DFT results

Calculations on a neutral Te interstitial in 1T-PtTe2 (Pt-rich case, periodic cell with 27 atoms) with SevenNet-0 (machine-learned potential) yield a defect formation energy of 1.9 eV.
With RPBE, we obtain for a neutral Cd interstitial in ordered CdI1.5Cl0.5 [R-3m, no. 166] (24-atom supercell, referenced to the pure elements) (remark: doubtful: it includes the strain energy of another functional's geometry) a defect formation energy of 1.7 eV.
With RPBE, we obtain for a neutral Mo-on-W antisite defect in ordered W0.5Mo0.5Se0.5Te1.5 [P3m1, no. 156] (24-atom supercell, referenced to the pure elements) (remark: doubtful: it includes the strain energy of another functional's geometry) a defect formation energy of -0.5 eV.
With PBE+D3(BJ), we obtain for a neutral S-on-Se antisite defect (next to 3 Nb) in WNbS2Se2 [P3m1, no. 156] (24-atom supercell, referenced to the pure elements) a defect formation energy of -0.6 eV.
Calculations on a neutral Sc-on-Al antisite defect in Sc2AlN3 (scandium aluminum nitride) [P-3m1, no. 164] (24-atom supercell, referenced to the pure elements) with r²SCAN (remark: doubtful: it includes the strain energy of another functional's geometry) yield a defect formation energy of -1.1 eV.
Calculations on a neutral Ti vacancy in Ti2InC [P63/mmc] (32-atom cell, from the pure elements) with PBEsol yield a defect formation energy of 5.4 eV.
Calculations on a neutral N interstitial in δ3-MoN (Mo-rich case, periodic cell with 32 atoms) with PBE (remark: doubtful: it includes the strain energy of another functional's geometry) yield a defect formation energy of 8.6 eV.
Calculations on neutral C at an interstitial site in beta-TiCl3 (Ti-rich case, periodic cell with 24 atoms) with PET-OMat-S (machine-learned potential) (remark: doubtful: it includes the strain energy of another functional's geometry) yield a defect formation energy of 3.9 eV.
Calculations on a neutral S-on-W antisite defect (site 2 of 2) in ordered W0.5Mo0.5S0.25Se1.75 [P3m1, no. 156] (36-atom supercell, referenced to the pure elements) with PBE+D3(BJ) yield a defect formation energy of 4.4 eV.
Calculations on a neutral missing Zn atom (site 4 of 6) in ordered ZnS0.5Se0.5 [P3m1, no. 156] (48-atom supercell, referenced to the pure elements) with PET-OMat-S (machine-learned potential) yield a defect formation energy of 3.2 eV.
With PET-OMat-S+D3(BJ) (machine-learned potential), we obtain for a neutral Sc vacancy in YScAlN3 [P3m1] (24-atom cell, from the pure elements) a defect formation energy of 9.6 eV.
Calculations on a neutral missing In atom (site 3 of 3) in ordered In0.5Ga0.5Te [Pm, no. 6] (24-atom supercell, referenced to the pure elements) with r²SCAN (remark: doubtful: it includes the strain energy of another functional's geometry) yield a defect formation energy of 0.1 eV.